Calculated properties

## reaction NO* → N* + O* on Mo/Si-terminated tetragonal MoSi2(110)
harmonic transition-state theory on optB88-vdW//rev-vdW-DF2 results
remark: the same calculation in rev-vdW-DF2 missed its lab check on barriers
log10 of the forward rate constant in s⁻¹ (200 °C): 13.0
log10 of the forward rate constant in s⁻¹ (300 °C): 13.1
log10 of the forward rate constant in s⁻¹ (400 °C): 13.1
log10 of the backward rate constant in s⁻¹ (300 °C, per site at unit coverages): -10.4

## the reaction CH3N* → CH3* + N* on Ru(10-11)
harmonic transition-state theory on optB88-vdW//rev-vdW-DF2 results
remark: the same calculation in rev-vdW-DF2 missed its lab check on barriers
log10 of the forward rate constant in s⁻¹ (200 °C): -3.5
log10 of the forward rate constant in s⁻¹ (300 °C): -0.4
log10 of the forward rate constant in s⁻¹ (400 °C): 1.7
log10 of the backward rate constant in s⁻¹ (300 °C, per site at unit coverages): -2.6

## dissociation of adsorbed SiH2CH3 into adsorbed SiHCH3 and H on Mo(110)
harmonic transition-state theory on optB88-vdW//rev-vdW-DF2 results
remark: the same calculation in rev-vdW-DF2 missed its lab check on barriers
log10 of the forward rate constant in s⁻¹ (200 °C): 12.9
log10 of the forward rate constant in s⁻¹ (300 °C): 13.0
log10 of the forward rate constant in s⁻¹ (400 °C): 13.1
log10 of the backward rate constant in s⁻¹ (300 °C, per site at unit coverages): 9.5

## NO* + * → N* + O* on Al-terminated Al3Ta(110), with * a surface site
harmonic transition-state theory on optB88-vdW//rev-vdW-DF2 results
remark: the same calculation in rev-vdW-DF2 missed its lab check on barriers
log10 of the forward rate constant in s⁻¹ (200 °C): 10.6
log10 of the forward rate constant in s⁻¹ (300 °C): 11.0
log10 of the forward rate constant in s⁻¹ (400 °C): 11.3
log10 of the backward rate constant in s⁻¹ (300 °C, per site at unit coverages): -17.9

## the reaction Ti(CH3CH(CH3)O)* + H* → Ti* + CH3CH(CH3)OH* on N/Ti-terminated TiN(100)
harmonic transition-state theory on r2SCAN+rVV10//rev-vdW-DF2 results
remark: the same calculation in rev-vdW-DF2 missed its lab check on barriers; the saddle is only one stage's, and another may be higher; DFT didn't follow the whole path
log10 of the forward rate constant in s⁻¹ (200 °C, per site at unit coverages): -9.1
log10 of the forward rate constant in s⁻¹ (300 °C, per site at unit coverages): -5.3
log10 of the forward rate constant in s⁻¹ (400 °C, per site at unit coverages): -2.6
log10 of the backward rate constant in s⁻¹ (300 °C, per site at unit coverages): 12.8

## reaction Rh(EtCp)(cod)* + O* → Rh(cyclo[CH2CH2CHCHCH2CHCHCH])(EtCp)* + OH* on Rh(111), cod: 1,5-cyclooctadiene
harmonic transition-state theory on rev-vdW-DF2 results
remark: this method missed its lab check on barriers
log10 of the forward rate constant in s⁻¹ (200 °C, per site at unit coverages): 0.5
log10 of the forward rate constant in s⁻¹ (300 °C, per site at unit coverages): 2.6
log10 of the forward rate constant in s⁻¹ (400 °C, per site at unit coverages): 4.1
log10 of the backward rate constant in s⁻¹ (300 °C, per site at unit coverages): -10.5

## reaction MeCpH* → (MeCp)* + H* on Ir(111), MeCpH: 1-methylcyclopentadiene
harmonic transition-state theory on r2SCAN+rVV10//rev-vdW-DF2 results
remark: the same calculation in rev-vdW-DF2 missed its lab check on barriers
log10 of the forward rate constant in s⁻¹ (200 °C): 8.6
log10 of the forward rate constant in s⁻¹ (300 °C): 9.4
log10 of the forward rate constant in s⁻¹ (400 °C): 10.0
log10 of the backward rate constant in s⁻¹ (300 °C, per site at unit coverages): 4.4
log10 of the reaction probability per collision from the gas (300 °C): 0.0

## the reaction CH3NCHCH* → CH3NCHC* + H* on Co/Si-terminated CoSi(100)
harmonic transition-state theory on r2SCAN+rVV10//rev-vdW-DF2 results
remark: the same calculation in rev-vdW-DF2 missed its lab check on barriers; the barrier may be too low, as DFT didn't follow the whole path; the slab's lower magnetic state isn't used
log10 of the forward rate constant in s⁻¹ (200 °C): 8.8
log10 of the forward rate constant in s⁻¹ (300 °C): 9.6
log10 of the forward rate constant in s⁻¹ (400 °C): 10.2
log10 of the backward rate constant in s⁻¹ (300 °C, per site at unit coverages): 7.1

## SiHCl2(a) → SiHCl(a) + Cl(a) step on the C49-TiSi2(021) slab terminated by Si (bulk cell with a < c < b)
harmonic transition-state theory on RPBE//rev-vdW-DF2 results
log10 of the forward rate constant in s⁻¹ (200 °C): 4.5
log10 of the forward rate constant in s⁻¹ (300 °C): 5.9
log10 of the forward rate constant in s⁻¹ (400 °C): 6.8
log10 of the backward rate constant in s⁻¹ (300 °C, per site at unit coverages): 2.5

## surface reaction Ta(NH3)(a) → Ta(NH2)(a) + H(a) on the N termination of ε-TaN(10-11)
harmonic transition-state theory on r2SCAN+rVV10//rev-vdW-DF2 results
remark: the same calculation in rev-vdW-DF2 missed its lab check on barriers; the barrier may be too low, as DFT didn't follow the whole path
log10 of the forward rate constant in s⁻¹ (200 °C): 10.5
log10 of the forward rate constant in s⁻¹ (300 °C): 10.8
log10 of the forward rate constant in s⁻¹ (400 °C): 11.0
log10 of the backward rate constant in s⁻¹ (300 °C, per site at unit coverages): -2.3

## amidinate ligand loss from adsorbed Al(iPr-amd)(C2H5)2 to give Al(C2H5)2* and iPr-amd* on the mixed Al–Co termination of CoAl(110), iPr-amd: N,N'-diisopropylacetamidinate
harmonic transition-state theory on optB88-vdW//rev-vdW-DF2 results
remark: the same calculation in rev-vdW-DF2 missed its lab check on barriers
log10 of the forward rate constant in s⁻¹ (200 °C): 12.6
log10 of the forward rate constant in s⁻¹ (300 °C): 12.7
log10 of the forward rate constant in s⁻¹ (400 °C): 12.8
log10 of the backward rate constant in s⁻¹ (300 °C, per site at unit coverages): 10.5
log10 of the reaction probability per collision from the gas (300 °C): 0.0

## surface reaction MoO(NH)Cl3(ads) → MoO(HCl)NCl2(ads) on Mo/N-terminated β-Mo2N(001)
harmonic transition-state theory on r2SCAN+rVV10//rev-vdW-DF2 results
remark: the same calculation in rev-vdW-DF2 missed its lab check on barriers; no saddle was found on the path
log10 of the forward rate constant in s⁻¹ (200 °C): -1.2
log10 of the forward rate constant in s⁻¹ (300 °C): 1.6
log10 of the forward rate constant in s⁻¹ (400 °C): 3.6